Simulation summary

At the PBEsol level, the polar Pca2₁ phase of Hf0.5Zr0.5O2 with 3.12 cat.% Zn and compensating vacancies on 1.56% of O sites (stress-free, one quasi-random Zr16Hf15ZnO63 cell) shows a one third of the trace of the static dielectric tensor at fixed strain of 24.3, a static dielectric constant along the long a axis at fixed strain of 21.1, a constant-strain static dielectric constant, b-axis component of 26.3 and a polar-axis (c) static dielectric constant, strain-clamped of 25.7.
According to r2SCAN, Al_Ga + H near the interface of amorphous Al2O3 on amorphous InGaZnO4 (0.4 Å into the amorphous InGaZnO4 from interface 1) (remark: one site in one model; not checked against measurements) has a DFT reaction energy of passivation against H2 molecules, E_F at mid-gap in amorphous InGaZnO4 (negative values exothermic) of -2.05 eV.
At the PBE0-D3(BJ) level, the gas-phase reaction B(iBu)Cl2 → BHCl2 + Me2C=CH2 shows an imaginary frequency of the transition state (absolute value) of 351 cm^-1, a breaking C-H bond length in the transition state of 1.811 Å, a breaking B-C bond length in the transition state of 1.725 Å and a transition-state B-H bond length (bond being formed) of 1.230 Å.
According to r²SCAN-D4//ωB97X-D3(BJ), gaseous Si2H4 (name: disilene) has an AIE of 7.85 eV.
At the r2SCAN level, Ta on Pb's site in tetragonal PbTiO3 [P4mm] shows a minimum Ta–O interatomic distance in charge state +3 of 2.08 Å, a magnitude of the Ta displacement from its lattice site for defect charge +3 of 0.28 Å, a minimum Ta–O interatomic distance in charge state +2 of 2.12 Å and a magnitude of the Ta displacement from its lattice site for defect charge +2 of 0.29 Å.
According to scalar-relativistic r²SCAN, the Sb + La system (two neutral atoms in free space) (lowest electronic state found, positive if the La end is positive) has a net electric dipole at a pair distance of 0.8 Å of -0.17 D, a net electric dipole at a pair distance of 0.9 Å of 1.34 D, a net electric dipole at a pair distance of 1 Å of 2.07 D, a net electric dipole at a pair distance of 1.1 Å of 3.46 D, a net electric dipole at a pair distance of 1.2 Å of 4.60 D and a net electric dipole at a pair distance of 1.3 Å of 5.18 D.
At the harmonic transition-state theory on rev-vdW-DF2 level, the surface reaction HCOOH_ads → COOH_ads + H_ads on Rh(111) with 6.0 × 10¹⁴ cm⁻² of preadsorbed Cl (1.01 nm² cell) (remark: this method missed its lab check on clean surfaces' barriers) shows a decadic logarithm of the forward rate coefficient in s⁻¹ at 200 °C of 7.5, a decadic logarithm of the forward rate coefficient in s⁻¹ at 300 °C of 8.3, a decadic logarithm of the forward rate coefficient in s⁻¹ at 400 °C of 8.8 and a log10 of the reverse rate constant in s⁻¹ at 300 °C, per site at unit coverages of 5.6.
According to HSE06 ΔSCF on r²SCAN+rVV10 geometries, an O atom (in C2H4O; bonded to C, and to Si of the surface; accepting an H bond from O) of reacted MeCHO (inserted into a surface Si-O bond) on amorphous SiO2 with 4.1 OH per nm² (coverage 0.69 per nm²) (remark: its lab check passed, but had no case like this; one small patch, and a learned potential made the glass; the surface is metastable, as it has a lower form; other products may be lower) has an O 1s BE (vs. E_vac of the adsorbate-free surface, one-point calibration to experiment) of 538.38 eV and a binding energy offset of the oxygen 1s photoemission peak from the substrate's own peak of 0.21 eV.
According to r²SCAN+rVV10, a Si atom (bonded to 3 H and Cl) of intact adsorbed SiH3Cl on Ru(0001)-(2×2) with 0.25 ML of O in hcp sites (coverage 0.99 per nm²) (remark: at best metastable, as a reacted form is lower) has a shortest Si-H bond distance of 1.47 Å, a longest Si–H bond length of 1.48 Å, a Si–Cl bond length of 2.11 Å and a vertical distance above the highest heavy atom of the adsorbate-free surface of 2.4 Å.
At the HISS level, a technetium atom occupying a hafnium lattice site in m-HfO$_2$ (N↑ − N↓ equivalent to 2 μB at q = +1 and 3 μB at q = 0) (remark: the host also self-traps holes; such barriers missed their lab check, and real ones can be far lower) shows a Marcus barrier for hole capture in charge state 0 of 0.05 eV.
According to r2SCAN, Ni_{Ga} in hexagonal GaN (neutral, 3 unpaired electrons) has an on-site force constant of Ni along the softest direction of 14.4 eV/Å², an intermediate principal value of the onsite force-constant tensor Φ_ii of the nickel atom of 14.9 eV/Å² and an on-site force constant of Ni along the stiffest direction of 14.9 eV/Å².
At the r²SCAN + dilute-defect thermodynamics level, Al_{Ni} in NiAl [Pm-3m, cubic] (remark: not checked against measurements) shows an apparent activation energy of defect formation at 300 °C in the perfectly stoichiometric compound of 2.18 eV, an apparent defect formation energy at 300 °C, 0.2 at.% excess Al of 0.81 eV and an apparent defect formation energy at 300 °C, 0.2 at.% excess Ni of 2.86 eV.
According to r²SCAN+rVV10, the polar Pca2₁ phase of Hf0.5Zr0.5O2 with 3.12 cat.% Ba and compensating vacancies on 1.56% of O sites ((111) film at -3% biaxial strain, one quasi-random Zr16Hf15BaO63 cell, single domain, axis 1 the long one and 3 along the polarization as counted from fluorite) (remark: not checked against measurements) has a piezoelectric charge constant d33,f of a clamped film, perpendicular to the film plane of -4.70 pm/V.
According to r2SCAN, annealed fcc Ir(100) surface with 7.6 randomly deposited C atoms per nm² (mean of 2 samples, 118 Å² surface cell) (remark: not checked against measurements) has a fraction of reflected electrons with conserved in-plane wavevector of 0.44 and an electron band-switching probability on reflection of 0.34.
At the RPBE//rev-vdW-DF2 level, the reaction CH2C(N)CH2O* → CH2C(CH2)N* + O* on Cu(111) shows a forward activation barrier from the adsorbed reactant of 1.17 eV.
According to ωB97X-D3(BJ), the gas-phase SiCl4···Al(C2H5)3 adduct formed prior to ligand exchange to SiCl3CH2CH3 and Al(C2H5)2Cl (singlet) has an Al–Cl distance (bond formed in the reaction) of 2.79 Å and a MBO of the Al–Cl bond that forms in the reaction of 0.17.
At the transition-state theory on r²SCAN+rVV10 (no better than guessing on published processes) level, the initial uptake of MoO2Cl2 after the inhibitor butylphosphonic acid (100 Pa; a layer with a one-molecule gap in each cell wherever it stays) on clean Ru(0001) vs. amorphous HfO2 with 6.7 OH/nm² (precursor at 10 Pa) (remark: this method missed its lab check on sticking probabilities; first steps on ideal surfaces, not a film's selectivity; one patch of a glass that a learned potential made; the limits are for a further step that takes 1 s or no time; this approach missed its lab check on selectivity; uptake on HfO2 is rough) shows a lower limit of log_10[R_uptake(Ru(0001))/R_uptake(HfO2)] at 250 °C of 0.0 and an upper limit of log10(R_Ru(0001)/R_HfO2) for uptake at 250 °C of 2.8.
According to r²SCAN-D4//ωB97X-D3(BJ), the gas-phase dissociative electron attachment e⁻ + Ru(allyl)(cod) → Ru(cod) + allyl⁻ (cod: 1,5-cyclooctadiene) (remark: not checked against measurements) has a thermochemical reaction threshold ΔE(0 K) of 2.41 eV.
According to transition-state theory on rev-vdW-DF2//r²SCAN+rVV10, the reaction CH3* + H* → CH4(g) (recombinative desorption) at an adatom and the nearest rest atom (Si-CH3 and Ge-H) on otherwise clean Si(111)-2×2 with adatoms (1.54 nm² cell) (remark: r2SCAN+rVV10 missed its lab check on barriers) has a log10 of k in 1/s for the activated step at a temperature of 400 °C of -5.3, a log10 of k in 1/s for the activated step at a temperature of 600 °C of -0.5, a log10 of k in 1/s for the activated step at a temperature of 800 °C of 2.6 and a log10 of k in 1/s for the activated step at a temperature of 1000 °C of 4.7.
According to LAK with a full core hole on r²SCAN geometries, an O atom (neighbours Ga at 1.85 Å (which has 4 O), Ga at 1.89 Å (4 O), Zn at 1.93 Å (4 O)) in InGaZnO4 with an amorphous structure (defect-free, quenched sample 5, 1 eV broadening, energy scale calibrated to ZnO's measured peak) (remark: not checked against measurements; a learned potential made the glass) has an O K-edge XANES peak cross-section (only peak) of 1.25 Mb.
According to r²SCAN with HSE06 band edges, Al_{i} in MgO [Fm-3m, cubic] (remark: a lower state may be missing; an unsure finite-size correction) has an E_ZPL (hole capture, initial charge +2) of 4.44 eV, a Franck–Condon shift for hole capture at charge +2 of 2.55 eV, an average phonon energy for hole capture in charge state +2 of 50 meV, a lower bound on the HR factor for hole capture at charge +2 of 50.7, a classical barrier height E_b for nonradiative h⁺ capture at q = +2 of 0.35 eV and an emission linewidth at 300 K for hole capture by the +2 charge state of 0.97 eV.
At the r²SCAN+rVV10 level, one N2 molecule in amorphous-phase ZrO2 (at one cell's bottleneck, in a ring of 5 Zr and 5 O atoms, centred 1.2 Å from the nearest atom of the undisturbed glass, closest contact N to O 2.25 Å) (remark: not checked against measurements; a learned potential made the glass; bonds of the glass change; for the intact gas, which may also react with the glass; a lower path may be missing) shows an activation energy of permeability (peak of the lowest-barrier path across the glass, gas-phase reference) of 4.68 eV, an energy barrier for diffusion along the easiest path through the glass (highest point minus lowest-energy site) of 3.61 eV and a ZPVE contribution to the permeation energy barrier of 0.07 eV.
At the harmonic transition-state theory on optB88-vdW//rev-vdW-DF2 level, the Al(C2H5)3* + TiF4* ⟶ Al(C2H5)3F* + TiF3* step at the Al-terminated γ-TiAl (110) slab (remark: the same calculation in rev-vdW-DF2 missed its lab check on barriers; a lower minimum than the products' lies just after the saddle; only an estimate, as no saddle converged) shows a log10 of the reverse rate constant in s⁻¹ at 300 °C, per site at unit coverages of 8.6.
According to PBE0-D3(BJ)/SMD//B3LYP-D4 with 12 explicit outer waters, the aqueous equilibrium [GeCl2(OH)2(H2O)] + Cl⁻ + H⁺ ⇌ [GeCl3(OH)] + 2 H2O (remark: not checked against measurements, and ωB97M-V/SMD's mean absolute error on binding constants is 1.8 log units; a structure keeps a stray imaginary mode) has a log K at 25 °C of -7.0.